First-principles data

formula	symmetry	system	method	remark	result	expt.
ZnLaCsTe3	Cmcm	-	r2SCAN	-	calculated electronic band gap 1.97 eV	band gap = 2.12 eV (orthorhombic, approximate)
Ag2CeK2S4	C2/m	-	HSE06	-	calculated electronic band gap 1.40 eV	-
K2HgSnTe4	I-42m	-	r²SCAN, on the structure from HSEsol	-	r2SCAN electronic dielectric constant ε_∞ 7.88	-
ZnHoCsTe3	Cmcm	-	HSE06	-	heat of formation -1.29 eV atom⁻¹	-
InZnAg3(11-1) surface	P-1	-	r2SCAN	-	work function φ 4.32 eV	-
Ti4HfN4	I4/m	-	r2SCAN	-	shear modulus G 139 GPa; Young's modulus of elasticity 351 GPa	-
CsK2Ho(PO4)2	P-3m1	-	HSE06	4f levels left out	calculated electronic band gap 6.81 eV	-
ZrLi2P2	P-3m1	-	r2SCAN	-	heat of formation -1.09 eV atom⁻¹	-
Co6Mn5Si(123) surface	Immm	-	r2SCAN	-	work function φ 4.47 eV	-
IrBa2O5	Pnma	-	r2SCAN	without scattering by spins	κ_L along a at 300 K (BTE, r2SCAN) 1.31 W/m·K; lattice thermal conductivity along the b axis at 300 K (BTE, r2SCAN) 2.39 W/m·K; lattice thermal conductivity κ_L in the c direction at 300 K from the phonon BTE with the r2SCAN functional 1.06 W/m·K; Tr(κ_L)/3 of the isotopically pure material at 300 K (BTE, r2SCAN functional) 1.60 W/m·K; LTC in the direction of easiest heat flow at 300 K from the phonon Boltzmann equation at the r2SCAN level 2.39 W/m·K	-
Sc2(SeO3)2(SeO4)	P21/c	gap: own, wavelength: 266, thickness: 500	r²SCAN with independent particles and r²SCANh's gap	-	variation of the optical absorption onset with polarisation 0.11 eV; α(266 nm) 0.00 per μm; maximum theoretical power conversion efficiency (PCE) of a solar absorber layer 500 nm thick 0.0 %; IPA optical dielectric constant 3.29; Abbe number 36.2	-
InScTe3	R3m	-	r²SCAN+rVV10, at 300 K with vibrations	-	vibrationally corrected r²SCAN volume at 300 K 33.32 Å3/atom	-